formula, space group, system, method, remark, result
hexagonal TiCoSi, P-62m, "Au substitutional on Si (next to 6 Co and 3 Ti), sublattice concentration 1/9", HSE06, -, density of states N(E) averaged over approximately E_F ± 0.4 eV 0.349 states/eV per atom
rutile CrO2, P42/mnm, -, rev-vdW-DF2+U, -, density of states N(E) averaged over approximately E_F ± 0.2 eV 0.139 states/eV per atom; spin polarization near the Fermi level 100 %; largest local spin magnetic moment μ_spin 2.423 μB
trigonal Hf3NbAl2C2, P3m1, "Zn substitutional on Al (next to 6 Al, 3 Hf and 3 Nb), sublattice concentration 1/8", HSE06, -, density of states N(E) averaged over approximately E_F ± 0.4 eV 0.288 states/eV per atom
tetragonal CaMg2Cu4 (100) surface, I4/mmm, 13.1-Å-thick slab, LDA, -, density of states N(E) averaged over approximately E_F ± 0.2 eV 0.423 states/eV per atom
tetragonal Co3Pt2Pd2Ni, P-4m2, "Al substitutional on Co (site 3 of 3), sublattice concentration 1/12", MACE-MPA-0 (machine-learned potential), -, substitution energy -2.07 eV
monoclinic AgCdInS3, Cm, -, HISS, -, m_e* 0.18 m0
monoclinic MgPd7Sb2As2 (001) surface, C2/m, 15.0-Å-thick slab, PET-MAD-S 1.6 (machine-learned potential), -, γ_surf 1.05 J/m2
tetragonal HfAgGe2 (101) surface, P4/nmm, 7.1-Å-thick slab, HSE06, -, theoretical energy band gap 0.00 eV
Ruddlesden-Popper Rb3Cd2Cl7, -, -, PBEsol, -, B_0 25 GPa
tetragonal TiAuAl2, P4/mmm, "neutral Al-site vacancy, 32-site supercell", PBEsol, -, density of states N(E) averaged over approximately E_F ± 0.4 eV 0.544 states/eV per atom
monoclinic IrPt3Ge4, Pm, "neutral Ir-site vacancy, 32-atom supercell, referenced to the pure elements", MACE-MPA-0 (machine-learned potential), -, ΔE_f 0.87 eV
tetragonal PdSi3P4, I-42m, "neutral P-site vacancy, 32-site supercell", TASK, doubtful, net spin magnetisation per cell 0.185 μB; largest local spin magnetic moment μ_spin 0.033 μB
tetragonal ordered Ga0.2Al0.8Sb (100) surface, I-4m2, 6.5-Å-thick slab, PBEsol, -, electron affinity (EA) 4.72 eV
cubic MgZr3N, Pm-3m, "Hf substitutional on Zr, sublattice concentration 1/24", r2SCAN, -, unit-cell parameter a 4.516 Å; ⟨d⟩ from the doped site to its 2 NNs 2.217 Å; change in average atomic volume -0.174 %
tetragonal La2Pd4AuSb3, P-4m2, "neutral Au self-interstitial, 30-site supercell", PBEsol, -, density of states N(E) averaged over approximately E_F ± 0.4 eV 0.450 states/eV per atom
HfPtPdCu, I-4m2, "(100) surface, 9.9 Å film", PBEsol, -, density of states N(E) averaged over approximately E_F ± 0.2 eV 0.666 states/eV per atom
orthorhombic V2Ni3 (100) surface, Cmcm, 19.0-Å-thick slab, HSE06, -, theoretical energy band gap 0.00 eV
trigonal CaLaPd2As2, P-3m1, "neutral Pd-site vacancy, 24-site supercell", r2SCAN+SOC, -, density of states N(E) averaged over approximately E_F ± 0.4 eV 0.327 states/eV per atom
trigonal ordered Ta0.5Nb0.5C, P31m, "neutral Ta self-interstitial, 36-site supercell", r2SCAN, -, density of states N(E) averaged over approximately E_F ± 0.4 eV 0.449 states/eV per atom
monoclinic Cd2HgSeTe2, Cm, "Bi substitutional on Se, sublattice concentration 1/6", r2SCAN, -, unit-cell parameter a 15.23 Å; lattice parameter b 4.591 Å; unit-cell parameter c 6.372 Å; ⟨d⟩ from the doped site to its 4 NNs 2.837 Å; change in average atomic volume 1.297 %
monoclinic Mg3Au2Zn4 (010) surface, C2/m, 4.3-Å-thick slab, PBEsol, -, E_vac − E_F 4.02 eV
U2SbN2, I4/mmm, "neutral N vacancy, 25-atom cell", PBEsol, -, mean outward relaxation of the nearest neighbours around the defect 0.081 Å; largest host-atom relaxation distance 0.086 Å
cubic barium disilicide, -, "Au substitutional on Si, sublattice concentration 1/16", r2SCAN+D3(BJ), doubtful: it includes the strain energy of another functional's geometry, substitution energy -0.87 eV
rhombohedral Rb4CdP2, R-3m, -, PBEsol+D3(BJ), -, stiffness matrix element C33 42.01 GPa; stiffness matrix element C44 6.85 GPa; ν_VRH 0.308; longitudinal wave speed c_L in a polycrystal 3.153 km/s; shear sound speed (polycrystalline) 1.660 km/s; θ_D from the mean sound velocity 166.3 K